HSE06 on r2SCAN geometries predicts that GaN (P63mc) with Hg on 6.25% of the Ga sites (2.7×10²¹ cm⁻³) (periodic array of neutral dopants, at the undoped r2SCAN lattice, no spin-orbit coupling) (remark: not checked against measurements; the valence band edge is ill-defined) has a calculated centre of gravity of the lowest minority-spin impurity band in the gap above the valence-band edge of 0.19 eV, a calculated onset of the lowest minority-spin impurity band in the gap relative to E_VBM of -0.18 eV, a calculated top of the lowest minority-spin impurity-derived gap band above Ev of 1.39 eV, a filling of the lowest minority-spin dopant-induced band in the energy gap of 89 %, a localisation on the Hg atom of the lowest minority-spin in-gap impurity band of 20 % and a projected weight on the mercury dopant's neighbours of the lowest minority-spin impurity band in the band gap of 52 %.
TASK on r2SCAN geometries predicts that magnesium-doped 4H-SiC (P6_3mc) with [Mg_C] = 7.6×10²⁰ cm⁻³ (1.56% of that sublattice) (supercell with periodic neutral dopants, hexagonal site, 4 nearest-neighbour Si, lattice vectors of the undoped host (r2SCAN), site symmetry m, scalar-relativistic (no SOC)) (remark: not checked against measurements; another form is close in energy, and other methods may prefer it) has a calculated centre of gravity of the lowest minority-spin impurity band in the gap above the valence-band edge of 1.64 eV, a calculated onset of the lowest minority-spin impurity band in the gap relative to E_VBM of 1.48 eV, a calculated top of the lowest minority-spin impurity-derived gap band above Ev of 1.71 eV, a filling of the lowest minority-spin dopant-induced band in the energy gap of 100 %, a localisation on the Mg atom of the lowest minority-spin in-gap impurity band of 1 % and a projected weight on the magnesium dopant's neighbours of the lowest minority-spin impurity band in the band gap of 30 %.